| compound | symmetry | functional | result |
|---|---|---|---|
| MgNiCuIn | F-43m | DFT (r2SCAN) | electron occupation of the 3d subshell per nickel atom 9.1; Ni 3d-band center vs. E_F (occupied states) -1.54 eV; electron occupation of the 3d subshell per copper atom 9.8; Cu 3d-band center vs. E_F (occupied states) -3.43 eV; electron occupation of the 5s subshell per indium atom 1.4; In 5s-band center vs. E_F (occupied states) -6.52 eV |
| Pt2RhGe | Fmmm, No. 69 | DFT (r2SCAN) | electron occupation of the 5d subshell per platinum atom 8.9; Pt 5d-band center vs. E_F (occupied states) -3.67 eV; electron occupation of the 4d subshell per rhodium atom 8.3; Rh 4d-band center vs. E_F (occupied states) -2.73 eV; electron occupation of the 4s subshell per germanium atom 1.4; Ge 4s-band center vs. E_F (occupied states) -9.70 eV |
| La2GdAuO6 | P-1 | DFT (r2SCAN) | electron occupation of the 4f subshell per gadolinium atom 7.1; centroid of the occupied Gd 4f PDOS (E_VBM = 0) -2.57 eV; electron occupation of the 5d subshell per gold atom 8.7; centroid of the occupied Au 5d PDOS (E_VBM = 0) -3.86 eV; electron occupation of the 2p subshell per oxygen atom 4.8; centroid of the occupied O 2p PDOS (E_VBM = 0) -1.96 eV |
| Rb2NaU2O7 | Cmcm, No. 63 | r2SCAN+U | electron occupation of the 4p subshell per rubidium atom 5.9; centroid of the occupied Rb 4p PDOS (E_VBM = 0) -10.51 eV; electron occupation of the 6d subshell per uranium atom 1.7; centroid of the occupied U 6d PDOS (E_VBM = 0) -4.10 eV; electron occupation of the 5f subshell per uranium atom 2.5; centroid of the occupied U 5f PDOS (E_VBM = 0) -2.32 eV |
| Y2RhIrZn | Imm2, No. 44 | DFT (r2SCAN) | electron occupation of the 3d subshell per zinc atom 9.9; Zn 3d-band center vs. E_F (occupied states) -7.22 eV |
| MnCo2Ni8 | C2/m | DFT (r2SCAN) | electron occupation of the 3d subshell per manganese atom 5.7; Mn 3d-band center vs. E_F (occupied states) -2.67 eV; electron occupation of the 3d subshell per cobalt atom 7.7; Co 3d-band center vs. E_F (occupied states) -3.05 eV; electron occupation of the 3d subshell per nickel atom 8.8; Ni 3d-band center vs. E_F (occupied states) -2.34 eV |
| Dy2MgGe2 | P4/mbm, No. 127 | DFT (r2SCAN) | electron occupation of the 5d subshell per dysprosium atom 2.3; Dy 5d-band center vs. E_F (occupied states) -2.17 eV; electron occupation of the 4s subshell per germanium atom 1.4; Ge 4s-band center vs. E_F (occupied states) -8.81 eV; electron occupation of the 4p subshell per germanium atom 3.2; Ge 4p-band center vs. E_F (occupied states) -2.67 eV |
| Cr2NiRh | P4/mmm, No. 123 | DFT (r2SCAN) | electron occupation of the 3d subshell per chromium atom 5.0; Cr 3d-band center vs. E_F (occupied states) -2.03 eV; electron occupation of the 3d subshell per nickel atom 8.8; Ni 3d-band center vs. E_F (occupied states) -2.05 eV; electron occupation of the 4d subshell per rhodium atom 8.3; Rh 4d-band center vs. E_F (occupied states) -3.03 eV |
| GdGa | Cmcm | DFT (r2SCAN) | electron occupation of the 5d subshell per gadolinium atom 2.0; Gd 5d-band center vs. E_F (occupied states) -1.50 eV; electron occupation of the 4f subshell per gadolinium atom 7.0; Gd 4f-band center vs. E_F (occupied states) -5.21 eV; electron occupation of the 4s subshell per gallium atom 1.1; Ga 4s-band center vs. E_F (occupied states) -6.09 eV |
| C12H12N4O8P2Zn2 | P21/c | r2SCAN+rVV10 | electron occupation of the 2p subshell per oxygen atom 5.1; centroid of the occupied O 2p PDOS (E_VBM = 0) -3.03 eV; electron occupation of the 2p subshell per nitrogen atom 3.5; centroid of the occupied N 2p PDOS (E_VBM = 0) -5.27 eV; electron occupation of the 1s subshell per hydrogen atom 0.6; centroid of the occupied H 1s PDOS (E_VBM = 0) -6.44 eV |
| SrAu3Ge2 | C2/m, No. 12 | DFT (r2SCAN) | electron occupation of the 5d subshell per gold atom 9.7; Au 5d-band center vs. E_F (occupied states) -4.74 eV; electron occupation of the 4s subshell per germanium atom 1.6; Ge 4s-band center vs. E_F (occupied states) -8.80 eV; electron occupation of the 4p subshell per germanium atom 3.2; Ge 4p-band center vs. E_F (occupied states) -3.39 eV |
| Rb2BiF6 | P2_1/c, No. 14 | DFT (r2SCAN) | electron occupation of the 2p subshell per fluorine atom 5.6; centroid of the occupied F 2p PDOS (E_VBM = 0) -3.27 eV |